AgAuIn₂Mg₂Te₆ [P1]; r2SCAN+D4 (remark: doubtful: it includes the strain energy of another functional's geometry); excess enthalpy over a mechanical mixture of Cm MgAgInTe₃ and Cm MgAuInTe₃ 0.869 meV per atom